| Crystal | Symmetry | Case | Method | Remark | Bulk modulus K [GPa] |
|---|---|---|---|---|---|
| monoclinic Fe6PtPd | #12 | C2/m ordering | EAM (force field) | - | 147 |
| CrRuP | Pnma | - | SevenNet-l3i5 (machine-learned potential) | - | 158 |
| Hg3SnPb2As3Sb3 | Cm | - | PBEsol | - | 43 |
| tetragonal MgHg2ZnTe4 | #82 | - | PBEsol | - | 42 |
| trigonal PoSbBr | #156 | - | vdW-DF-cx | - | 36 |
| tetragonal WMn2Zn | #123 | - | HSE12 | doubtful | 102 |
| hexagonal AuCuFe2O4 | #187 | - | SevenNet-l3i5 (machine-learned potential) | - | 138 |
| HfIr | P4/mmm | on the lattice of NbIr | LDA | - | 324 |
| rhombohedral Ge4SnS2Se3 | #166 | - | PET-OMat-S (machine-learned potential) | - | 54 |
| tetragonal Nb7Ru | #139 | - | PET-OMat-S (machine-learned potential) | - | 189 |
| tetragonal BaMgBi2 | #139 | - | SevenNet-0 (machine-learned potential) | - | 22 |
| orthorhombic Mo3VS8 | #63 | - | rVV10 | - | 57 |